With r2SCAN+rVV10, we obtain for CrVTe4 (P21/c) a mean atomic volume of 25.4 A^3/atom. Calculations on TmAl3C3 (P63/mmc) with HSE06, on r2SCAN's cells (remark: 4f levels left out) yield a HSE06 bandgap pressure coefficient dE_g/dP of -9.5 meV per GPa and a HSE06 hydrostatic gap deformation potential ∂Eg/∂ln V of 1.65 eV.